Calculations on Fe1 P1 Re1 (#189) (spin polarization neglected) with DFT (r2SCAN) yield a shear modulus of 166 GPa and a Young's modulus of 424 GPa.
With DFT (PBE), we obtain for Fe3 Mg1 Mn3 P3 Si1 (#187) a site magnetic moment (max.) of 2.12 μ_B, a saturation magnetisation μ_0M_s of 0.76 T, an unsigned degree of spin polarisation at EF of 8 % and an energy of the lowest non-ferromagnetic order relative to the ferromagnetic state of 11 meV per magnetic atom.
With DFT (r2SCAN), we obtain for double perovskite Gd2MgIrO6 a computed bandgap energy of 0.10 eV.
Calculations on I-Cu2WS4 (#121) with r2SCAN+rVV10 yield a formation energy of -0.52 eV/atom.
Calculations on As1 Au1 Ba1 (#194) with DFT (PBE) yield a formation energy of -0.95 eV/atom.
With DFT (PBE), we obtain for costibite CoSbS (#31) a formation energy of -0.35 eV/atom.
With DFT (r2SCAN), we obtain for Li3 Ni1 O3 (#136) a calculated density of 3.18 g/cm3, an energy above the lowest-energy combination of other phases of 38 meV per atom and an energy of cohesion of 4.26 eV/atom.
With DFT (PBE), we obtain for Be2 H2 Tb1 (#164) a formation energy of -0.23 eV/atom.